Computed values

| Crystal | System | Method | Remark | Result |
|---|---|---|---|---|
| 2×1-reconstructed Si(001), otherwise H-terminated | reaction H2S(g) → SH* + H* (dissociative adsorption) at the two atoms of one dimer (bare Si and bare Si), surface supercell of 2.36 nm² | HSE06-D3(BJ)//r2SCAN+rVV10 | not checked against measurements | adsorption energy before reaction, E(adsorbed) − E(separated) -0.82 eV; energy change on going from the separated reactants to the product -2.76 eV |
| hydroxylated (101) face of α-cristobalite (SiO2) bearing 4.9 Q³ silanols per nm² | etch step (*O)SiF3 + CHF3(g) → *OCHF2 + SiF4(g) (CHF3 breaking the last Si-O back bond; once the site has reacted with 2 HF), in-plane cell area of 1.63 nm² | rev-vdW-DF2//r2SCAN+rVV10 | not checked against measurements | E_ads = E(surface + reactant) − E(surface) − E(reactant) -0.32 eV; overall reaction energy (isolated reactants to isolated products) -0.07 eV; E(separated products) − E(separated reactants) at the best site found -0.12 eV; energy of the adsorbed products relative to the separated reactants -0.44 eV; desorption energy of the gas-phase product 0.37 eV |